amorphous InGaZnO₄ with a low mass density of 5.53 g cm⁻³, In atom (bonded to 4 O; to 5 O without the defect; 3.31 Å from the defect) at an O vacancy holding one H (charge -1; as H on metal; the missing O was bonded to 2 In and 1 Zn; nearest metals Zn at 1.7 Å, In at 1.7 Å, In at 2.3 Å, Zn at 3.2 Å and In at 3.3 Å) by HSE06 on r2SCAN geometries (remark: such values missed their lab check, which had only other elements; a learned potential made the glass; metals trap two of the electrons, and in HSE06 such forms are almost never as stable as charge +1; the sign means little, as η is near 1) -> ¹¹⁵In quadrupole coupling C_Q (eQV_zz/h) -249 MHz